Computed values

We ran PBEsol on the Mo_Co^{0} defect in ordered Mo0.5W0.5Co2 [F-43m] (simulation box of 24 atoms) (remark: doubtful) and found that its total magnetization of the cell is 0.001 Bohr magnetons, its largest local spin magnetic moment μ_spin is 0.000 Bohr magnetons and its spin polarisation near the Fermi level is -9.35 %.